Calculated properties

Crystal & Symmetry & Case & Functional & Remark & Result \\
\hline
MgCu2-type ZrFe2 & - & neutral point defect Fe_Zr, calculated in a cell of 24 atoms & DFT (PBEsol) & - & DOS within ~0.4 eV of EF 0.983 states/eV per atom; spin polarisation of the electronic states near the Fermi level -19.66 %; net spin magnetic moment per cell 27.65 μB; largest atomic spin magnetic moment 2.733 μB \\
UPTe & I4/mmm & neutral point defect Te_P, calculated in a cell of 30 atoms & DFT (PBEsol) & - & DOS within ~0.4 eV of EF 2.027 states/eV per atom; spin polarisation of the electronic states near the Fermi level 67.72 %; net spin magnetic moment per cell 16.49 μB; largest atomic spin magnetic moment 1.556 μB \\
SrCa3Zn & Cm & neutral Ca vacancy (site 3 of 6), 30-atom cell & r2SCAN meta-GGA & - & DOS within ~0.4 eV of EF 1.051 states/eV per atom \\
MgAg5Zn2 & I4/mcm & neutral Ag-on-Mg antisite, 32-atom cell & r2SCAN meta-GGA & - & DOS within ~0.4 eV of EF 0.262 states/eV per atom \\
ZrB2 & P-3m1 & - & HSE06 hybrid DFT & - & DOS within ~0.4 eV of EF 0.080 states/eV per atom \\
Ni3ZnC & Pm-3m & point defect Li_Zn, substitution level 1/8 & HSE06 hybrid DFT & - & DOS within ~0.4 eV of EF 0.425 states/eV per atom \\
PtAuCu6 & P4/mmm & - & r2SCAN meta-GGA & - & DOS within ~0.4 eV of EF 0.260 states/eV per atom \\
LiSr2RuO6 & Fm-3m & neutral Sr vacancy, 40-atom cell & HSEsol & - & DOS within ~0.4 eV of EF 0.299 states/eV per atom \\
Rh5Sn7 & I4mm & neutral point defect Sn_Rh (10-fold site), calculated in a cell of 36 atoms & HISS & - & DOS within ~0.4 eV of EF 0.262 states/eV per atom \\
ZrNb2MoS8 & P3m1 & neutral point defect V_S (site 6 of 8), calculated in a cell of 36 atoms & mBEEF & doubtful: a missing or small moment may come from starting with too little spin, or none & DOS within ~0.4 eV of EF 0.486 states/eV per atom; spin polarisation of the electronic states near the Fermi level 5.93 %; net spin magnetic moment per cell 1.891 μB; largest atomic spin magnetic moment 0.561 μB \\
PdNiZn5 & P4/mmm & point defect Al_Zn (14-fold site), substitution level 1/20 & HSE12s & - & DOS within ~0.4 eV of EF 0.297 states/eV per atom \\
TiRh7 & Fm-3m & - & DFT-LDA & - & DOS within ~0.4 eV of EF 1.012 states/eV per atom \\